DFT results

| compound | case | theory | remark | result |
|---|---|---|---|---|
| amorphous ternary oxide containing indium and zinc in a mole ratio of 1 to 1 | Zn atom (bonded to 4 O; 2.59 Å from the defect) at an O vacancy holding two H (charge 0; as two H on metals; the missing O was bonded to 4 In; nearest metals In at 2.1 Å, In at 2.2 Å, In at 2.2 Å, In at 2.3 Å and Zn at 3.5 Å) | DFT (r2SCAN) | such values missed their lab check; a learned potential made the glass | C_Q(⁶⁷Zn) 23.2 MHz; quadrupolar asymmetry parameter η_Q 0.63 |
| a-InGaZnO (In:Ga:Zn = 1:1:4) | Zn atom (bonded to 4 O; 3.88 Å from the defect) at an O vacancy (charge +2; the missing O was bonded to 2 In and 2 Zn; nearest metals Zn at 2.4 Å, In at 2.4 Å, In at 2.4 Å, Zn at 2.9 Å and Zn at 3.4 Å) | HSE06 on r2SCAN geometries | such values missed their lab check; a learned potential made the glass; the sign means little, as η is near 1 | C_Q(⁶⁷Zn) -17.5 MHz |
| amorphous ternary oxide containing indium and zinc in a mole ratio of 1 to 3 | Zn atom (bonded to 4 O; 3.35 Å from the defect) (the higher in coupling of 2 such) at an O vacancy holding one H (charge +1; as H on metal; the missing O was bonded to 4 Zn; nearest metals Zn at 1.7 Å, Zn at 2.0 Å, Zn at 2.4 Å, Zn at 2.6 Å and Zn at 3.4 Å) | DFT (r2SCAN) | such values missed their lab check; a learned potential made the glass; includes a lasting rearrangement of the glass | C_Q(⁶⁷Zn) 18.8 MHz; quadrupolar asymmetry parameter η_Q 0.80 |
| amorphous In-Ga-Zn oxide (In:Ga:Zn = 2:1:1) | Zn atom (bonded to 4 O; 3.99 Å from the defect) at interstitial H (charge -1; as a hydroxyl; nearest metals In at 2.6 Å, Zn at 2.6 Å, In at 2.6 Å, In at 2.6 Å and Zn at 2.7 Å) | HSE06 on r2SCAN geometries | such values missed their lab check; a learned potential made the glass; it may ionize in a larger cell; metals trap two of the electrons, and in HSE06 such forms are almost never as stable as charge +1 | C_Q(⁶⁷Zn) 26.1 MHz |
| amorphous In-Ga-Zn oxide (In:Ga:Zn = 5:1:3) | Zn atom (bonded to 4 O; to 5 O without the defect; 3.63 Å from the defect) at interstitial H (charge -1; as a hydroxyl; nearest metals Zn at 2.6 Å, In at 2.6 Å, Zn at 3.0 Å, In at 3.0 Å and In at 3.2 Å) | DFT (r2SCAN) | such values missed their lab check; a learned potential made the glass; it may ionize in a larger cell; metals trap two of the electrons, and in HSE06 such forms are almost never as stable as charge +1; includes a lasting rearrangement of the glass | C_Q(⁶⁷Zn) 28.8 MHz; quadrupolar asymmetry parameter η_Q 0.32 |
| a-InGaZnO₄ at a low density of 4.75 g/cm³ | Zn atom (bonded to 4 O at 1.90 to 2.16 Å) (the higher in coupling of 2 such), pristine structure from quench run 1 | HSE06 on r2SCAN geometries | such values missed their lab check; a learned potential made the glass | C_Q(⁶⁷Zn) 28.0 MHz |
| a-InGaZnO (In:Ga:Zn = 2:1:2) | Zn atom (neighbours O at 1.94, 2.06 and 2.12 Å; H at 1.54 Å; nearest metal Zn at 2.95 Å; 1.54 Å from the defect) at interstitial H (charge -1; as H on metal; nearest metals Zn at 1.5 Å, Zn at 1.9 Å, Zn at 2.3 Å, In at 2.7 Å and Zn at 3.3 Å) | HSE06 on r2SCAN geometries | such values missed their lab check; a learned potential made the glass; usually not the lowest form at this charge; includes a lasting rearrangement of the glass | C_Q(⁶⁷Zn) -39.5 MHz; quadrupolar asymmetry parameter η_Q 0.52 |
| a-InGaZnO (In:Ga:Zn = 3:1:1) | Zn atom (bonded to 4 O; 3.92 Å from the defect) at an O vacancy (charge +2; the missing O was bonded to 3 In and 1 Ga; nearest metals Ga at 2.1 Å, In at 2.5 Å, In at 2.5 Å, In at 2.7 Å and In at 3.3 Å) | HSE06 on r2SCAN geometries | such values missed their lab check; a learned potential made the glass | C_Q(⁶⁷Zn) -36.4 MHz |